First-principles data

F-terminated Si(100)-(2×1) (one F per dimer atom), one impact of a neutral 25 eV Cl atom, normal incidence, impact parameter 1.31 Å to Si (2.5 Å below the top) and 0.63 Å to another Si (3.9 Å below the top), slab at 0 K, depths below the host's highest atom, negative above it | r²SCAN molecular dynamics (remark: one trajectory, not a mean) | kinetic energy of the slab (at 33.2 fs) 0.56 eV | kinetic energy of the slab (at 38.6 fs) 0.56 eV | kinetic energy of the slab (at 62.6 fs) 8.13 eV | kinetic energy of the slab (at 125.6 fs) 6.18 eV | kinetic energy of the slab (at 237.1 fs) 6.48 eV | kinetic energy of the slab (at 343.9 fs) 5.23 eV
tetragonal α-cristobalite SiO2(101) with single silanols (4.9 per square nanometre) and 2.5 added HCl per square nanometre, one impact of a neutral 50 eV Ar atom, incident along the normal, aimed at a point 0.1 Å from the highest Si atom, on a line that passes 1.16 Å from H 0.5 Å above the top and 0.81 Å from O 0.1 Å below the top, slab at 0 K, depths below the host's highest atom, negative above it | r²SCAN molecular dynamics (remark: one trajectory, not a mean) | kinetic energy of the slab (at 0.8 fs) 0.00 eV | kinetic energy of the slab (at 5 fs) 0.00 eV | kinetic energy of the slab (at 9.2 fs) 0.00 eV | kinetic energy of the slab (at 13.4 fs) 0.04 eV | kinetic energy of the slab (at 17.6 fs) 1.29 eV | kinetic energy of the slab (at 20.3 fs) 5.19 eV
bare Cu(111), one impact of a neutral 25 eV Cl atom, incident along the normal, aimed at a point 0.1 Å from the highest Cu atom, on a line that passes 0.10 Å from Cu at the top and 1.36 Å from Cu 2.1 Å below the top, slab at 0 K, depths below the host's highest atom, negative above it | r²SCAN molecular dynamics (remark: one trajectory, not a mean) | kinetic energy of the slab (at 504.9 fs) 3.65 eV
(0001) surface of β-Si3N4 bearing 6.0 NH2 and 6.0 NH per nm², one impact of a neutral 50 eV Ar atom, incident along the normal, on a line that passes 1.55 Å from H 0.1 Å above the top and 0.40 Å from H 0.8 Å below the top, slab at 0 K, depths below the host's highest atom, negative above it | r²SCAN molecular dynamics (remark: one trajectory, not a mean) | kinetic energy of the slab (at 211.9 fs) 12.16 eV | kinetic energy of the slab (at 252.1 fs) 13.69 eV
bare Mo(110) surface, one impact of a neutral 50 eV Ar atom, θ_i = 0° from the normal, aim point 0.1 Å off the center of the widest top-layer gap, impact parameter b = 1.56 Å (top Mo) and 1.72 Å (top Mo), T_slab = 0 K, depth = 0 at the topmost host atom, positive downward | r²SCAN molecular dynamics (remark: one trajectory, not a mean) | kinetic energy of the slab (at 0.8 fs) 0.00 eV | kinetic energy of the slab (at 5 fs) 0.00 eV | kinetic energy of the slab (at 9.2 fs) 0.00 eV | kinetic energy of the slab (at 13.4 fs) 0.00 eV | kinetic energy of the slab (at 17.7 fs) 0.04 eV | kinetic energy of the slab (at 22.4 fs) 0.67 eV
clean Si0.5Ge0.5(100) with the p(2×2) buckled-dimer reconstruction, one impact of a neutral 5 eV H atom, incidence: normal, impact parameters: 0.80 Å (first-layer Ge) and 1.81 Å (Ge, 1.5 Å deep), slab temperature: 0 K, depth origin: topmost host atom, positive downward | r²SCAN molecular dynamics (remark: one trajectory, not a mean) | kinetic energy of the slab (at 80.1 fs) 0.10 eV
pristine TiN(100), one impact of a neutral 50 eV Ar atom, θ = 0°, impact parameters 0.63 Å to the topmost N and 1.49 Å to Ti 0.2 Å below the top, T = 0 K, depth z positive into the slab from the highest host atom, z < 0 above it | r²SCAN molecular dynamics (remark: one trajectory, not a mean) | kinetic energy of the slab (at 24.6 fs) 9.85 eV | kinetic energy of the slab (at 31.9 fs) 19.88 eV | kinetic energy of the slab (at 93 fs) 11.42 eV | kinetic energy of the slab (at 149.4 fs) 12.91 eV | kinetic energy of the slab (at 174.8 fs) 13.80 eV | kinetic energy of the slab (at 204.8 fs) 15.44 eV
bare Ge(100), with buckled dimers (p(2×2)), one impact of a neutral 25 eV Ar atom, incident along the normal, on a line that passes 1.00 Å from Ge 1.6 Å below the top and 1.57 Å from Ge 3.0 Å below the top, slab at 0 K, depths below the host's highest atom, negative above it | r²SCAN molecular dynamics (remark: one trajectory, not a mean) | kinetic energy of the slab (at 510.6 fs) 6.36 eV
single layer of MoS2, one impact of a neutral 50 eV Ar atom, 75° off-normal incidence, aimed along a line 1.74 Å from one top-layer S atom and 1.81 Å from another, substrate temperature 0 K, depths relative to the highest substrate atom, negative above it | r²SCAN molecular dynamics (remark: one trajectory, not a mean) | kinetic energy of the slab (at 26 fs) 0.01 eV | kinetic energy of the slab (at 30.2 fs) 0.03 eV | kinetic energy of the slab (at 44.6 fs) 0.62 eV | kinetic energy of the slab (at 51.6 fs) 1.37 eV | kinetic energy of the slab (at 77.8 fs) 2.01 eV | kinetic energy of the slab (at 99.6 fs) 1.39 eV
bare amorphous InGaZnO4, one impact of a neutral 25 eV Ar atom, incident along the normal, on a line that passes 0.86 Å from O 2.0 Å below the top and 1.02 Å from Zn 2.0 Å below the top, slab at 0 K, depths below the host's highest atom, negative above it | r²SCAN molecular dynamics (remark: one trajectory, not a mean; a learned potential made the glass) | kinetic energy of the slab (at 1.2 fs) 0.00 eV | kinetic energy of the slab (at 7.1 fs) 0.00 eV | kinetic energy of the slab (at 13 fs) 0.00 eV | kinetic energy of the slab (at 19 fs) 0.14 eV | kinetic energy of the slab (at 27.9 fs) 5.56 eV | kinetic energy of the slab (at 50.4 fs) 15.38 eV
pristine MgO(100), one impact of a neutral 35 eV Ar atom, incident along the normal, aimed at a point 0.1 Å from the highest Mg atom, on a line that passes 0.10 Å from Mg at the top and 0.09 Å from O 2.1 Å below the top, slab at 0 K, depths below the host's highest atom, negative above it | r²SCAN molecular dynamics (remark: the total energy wasn't well conserved; one trajectory, not a mean) | kinetic energy of the slab (at 45.4 fs) 15.51 eV | kinetic energy of the slab (at 79 fs) 12.41 eV | kinetic energy of the slab (at 97.8 fs) 12.66 eV | kinetic energy of the slab (at 113.9 fs) 14.75 eV | kinetic energy of the slab (at 149 fs) 11.27 eV | kinetic energy of the slab (at 166.3 fs) 9.56 eV
bare W(110), one impact of a neutral 5 eV H atom, incident along the normal, on a line that passes 0.87 Å from W at the top and 0.84 Å from W 2.1 Å below the top, slab at 0 K, depths below the host's highest atom, negative above it | r²SCAN molecular dynamics (remark: one trajectory, not a mean; leaves out the loss to the electrons, which may be larger) | kinetic energy of the slab (at 0.3 fs) 0.00 eV | kinetic energy of the slab (at 2.1 fs) 0.00 eV | kinetic energy of the slab (at 3.8 fs) 0.00 eV | kinetic energy of the slab (at 5.7 fs) 0.00 eV | kinetic energy of the slab (at 6 fs) 0.01 eV | kinetic energy of the slab (at 7.8 fs) 0.05 eV
single layer of WS2, one impact of a neutral 25 eV Ar atom, impinging along the normal 0.1 Å from the topmost W atom, passing 1.77 Å and 1.80 Å from top-layer S atoms, 0 K substrate, depth positive below the host's top atom, negative above | r²SCAN molecular dynamics (remark: one trajectory, not a mean) | kinetic energy of the slab (at 152.9 fs) 8.19 eV | kinetic energy of the slab (at 693.7 fs) 5.78 eV